Computed values

Compound & Space group & experiment & Method & Result \\
\hline
ScHfSb & P4/nmm & - & r2SCAN+rVV10, for its lowest face & E$_{surf}$ 0.99 J m-2; workfunction ϕ 2.90 eV \\
Ni-Cu compound NiCu$_2$ & No. 164 & - & r2SCAN+rVV10, for its lowest face & E$_{surf}$ 1.97 J m-2; workfunction ϕ 5.04 eV \\
HfZr$_2$N$_3$ (hafnium zirconium nitride) & No. 164 & - & r2SCAN, for its lowest face & E$_{surf}$ 1.60 J m-2; workfunction ϕ 2.14 eV \\
Y$_5$P$_4$S & No. 87 & - & r2SCAN+rVV10, for its lowest face & E$_{surf}$ 0.96 J m-2; workfunction ϕ 3.33 eV \\
HfOs & Pm-3m & - & r2SCAN, for its lowest face & E$_{surf}$ 2.84 J m-2; workfunction ϕ 4.54 eV \\
GdMn2Ge2 & I4/mmm & - & r2SCAN, for its lowest face & E$_{surf}$ 1.04 J m-2; workfunction ϕ 3.98 eV \\
B1 zirconium nitride & - & work function 3.9 eV & PBEsol, for its lowest face & E$_{surf}$ 1.63 J m-2; workfunction ϕ 2.33 eV \\
Ruddlesden-Popper Sr$_3$Fe$_2$O$_6$ & No. 139 & - & r2SCAN, for its lowest face & E$_{surf}$ 0.74 J m-2; ionisation potential (IP) of the facet 3.69 eV \\
CsCl-type RhZn & - & - & r2SCAN, for its lowest face & E$_{surf}$ 1.89 J m-2; workfunction ϕ 4.84 eV \\
Fe3BO6 & Pnma & - & r2SCAN+U, for its lowest face & E$_{surf}$ 1.27 J m-2; ionisation potential (IP) of the facet 6.93 eV \\
HgIn4P4S & R3m & - & r2SCAN, for its lowest face & E$_{surf}$ 0.62 J m-2; ionisation potential (IP) of the facet 5.55 eV \\
Nb2C & P-3m1 & - & r2SCAN, for its lowest face & E$_{surf}$ 2.46 J m-2; workfunction ϕ 4.33 eV \\
Pd-Sn compound Pd$_5$Sn$_3$ & No. 65 & - & r2SCAN, for its lowest face & E$_{surf}$ 0.88 J m-2; workfunction ϕ 4.38 eV \\
Ca-Bi compound Ca$_2$Bi & No. 139 & - & r2SCAN+rVV10, for its lowest face & E$_{surf}$ 0.58 J m-2; ionisation potential (IP) of the facet 2.80 eV \\
Ca-La-Sn compound CaLaSn$_2$ & No. 38 & - & r2SCAN, for its lowest face & E$_{surf}$ 0.56 J m-2; workfunction ϕ 2.44 eV \\
TlTa$_2$S$_4$ (thallium tantalum sulfide) & No. 44 & - & r2SCAN+rVV10, for its lowest face & E$_{surf}$ 0.24 J m-2; workfunction ϕ 3.62 eV \\